Computed values

Au at the Mg position (Au_Mg) in ilmenite-type MgTiO3 (1 in 8) was studied in HSE06 (remark: doubtful), where its theoretical largest gap near EF equals 2.007 eV. In the lab, undoped MgTiO3 (geikielite, R-3) shows a band gap of 3.7 eV.
Within PBEsol, the (101) surface of TlAlPo2 (I4/mcm, #140) (10.7 Å film) is found to have a theoretical smallest valence-to-conduction band gap at the same k-point of 0.740 eV.
Within N12, the (010) surface of NbVO5 (P21/m, #11) (7.4 Å film) is found to have an electron affinity of 4.99 eV.
The (11-20) surface of Ba2Pt2Al (R-3m, #166) (4.4 Å film) was studied in r²SCAN, where its WF equals 2.06 eV.
Zr2Ag (I4/mmm, #139) was studied in PBEsol, where its near-Fermi-level density of states (DOS, window half-width ≈ 0.4 eV) equals 0.772 states/eV per atom.
Ge at the Ga position (Ge_Ga) in CrGaSe3 (P-1, #2) (1 in 6) was studied in r2SCAN+rVV10, where its net spin magnetic moment per cell equals 17 μ_B and its largest local magnetic moment (spin contribution) equals 3.043 μ_B.
Within HSE06, a neutral N monovacancy (V_N) (next to 1 Ti and 5 Zr) in Zr3TiN4 (Cmmm, #65) (32-atom cell) is found to have a near-Fermi-level density of states (DOS, window half-width ≈ 0.4 eV) of 0.304 states/eV per atom.
Within MS1, MnNi2S6 (C2/m, #12) is found to have a magnetization M of 0.33 μ_B/atom.
Pt4NiAl2Co3 (Amm2, #38) was studied in PET-OMat-S (machine-learned potential), where its atomic volume equals 13.4 Å³ per atom.
A neutral O interstitial in Mg4RhNi (I422) (24-atom cell) was studied in HSEsol, where its near-Fermi-level density of states (DOS, window half-width ≈ 0.4 eV) equals 0.283 states/eV per atom.
Within HSE06, the (100) surface of YFePdSi2 (I-4m2, #119) (9.9 Å film) (remark: doubtful: it includes the strain energy of another functional's geometry) is found to have a surface formation energy of 1.10 J/m2.
RuFeP4 (P2/m) was studied in r²SCAN (remark: doubtful), where its directional harmonic mean hole mass ⟨1/mh*⟩⁻¹ equals 0.624 m_0.
Within r²SCAN, Au at the Si position (Au_Si) (10-fold site) in Ta5Si3 (Fmmm, #69) (1 in 12) is found to have a substitution energy E_sub of 1.22 eV.
BaN3Br (P21/m, #11) was studied in HSE06, where its atomic volume equals 21.0 Å³ per atom.
The (110) surface of Pb2CdSnTe4 (P4mm, #99) (12.6 Å film) was studied in HSE06, where its theoretical smallest valence-to-conduction band gap at the same k-point equals 0.990 eV.
Cl at the Se position (Cl_Se) (site 5 of 7) in Hf3ZrSe7Te (P3m1, #156) (1 in 21) was studied in MS0, where its near-Fermi-level density of states (DOS, window half-width ≈ 0.4 eV) equals 0.254 states/eV per atom.
Within r²SCAN, Ge at the In position (Ge_In) in Zr5In2Sn (I4/mcm, #140) (1 in 8) is found to have a substitution energy E_sub of -1.51 eV.
Within LDA, Fe at the Co position (Fe_Co) in Ta2Co (I4/mcm, #140) (1 in 8) is found to have a near-Fermi-level density of states (DOS, window half-width ≈ 0.4 eV) of 0.967 states/eV per atom.
Within PBEsol, the (010) surface of Sc3P2 (Pnma, #62) (5.6 Å film) is found to have a theoretical VBM–CBM gap of 0.00 eV.
Within SevenNet-l3i5 (machine-learned potential), WMoNbC3 (Pm) is found to have a G_VRH of 162.3 GPa, a modulus of elasticity (Hill average) of 413.3 GPa, a polycrystalline Poisson's ratio ν (Hill average) of 0.273, an aggregate compressional wave velocity VP of 7.020 km s⁻¹, a shear sound speed (polycrystalline) of 3.922 km s⁻¹ and a Debye temperature from elastic constants of 589.5 K.
Within HSE06, Sb at the Si position (Sb_Si) in WTi2C2Si (P63/mmc, #194) (1 in 8) is found to have a substitution energy E_sub of 0.71 eV.
Within PBEsol, CaIn2O4 (Cmcm, #63) is found to have an atomic volume of 12.6 Å³ per atom.
Within r²SCAN, the (11-20) surface of SrMgIrO6 (P312, #149) (7.8 Å film) is found to have a WF of 5.21 eV.
O at the F position (O_F) (site 6 of 6) in a sheet of CuV2F12 (8.33% O) was studied in PBEsol, where its net spin magnetic moment per cell equals 2 μ_B and its largest local magnetic moment (spin contribution) equals 1.001 μ_B.